Computed values

r2SCAN predicts that CdAg (#166) has a crystal density of 9.711 g/cm^3, an average nearest-neighbor distance ⟨d_NN⟩ of 2.957 Å, a length of lattice vector a of 3.017 Å and a mean distance between the cadmium site and the 12 closest atoms of 2.987 Å.
vdW-DF3-opt1 gives NbCu2 (I4/mmm) (on the lattice of NbNi2) a density of states N(E) averaged over approximately E_F ± 0.2 eV of 0.675 states/eV per atom and a mean magnitude of the group velocity on the Fermi surface of 3.692 10⁵ m/s.
PBEsol predicts that In4BAs3Sb2 (#8) has a density of states N(E) averaged over approximately E_F ± 0.2 eV of 0.092 states/eV per atom.
HISS predicts that BaMgAlSn2 (I-4m2) (+1.5% shear strain between [001] and [100]) has a density of states N(E) averaged over approximately E_F ± 0.2 eV of 0.387 states/eV per atom, a ΔE vs. the undeformed cell of 0.447 meV/atom and a shearing stress of 0.307 GPa.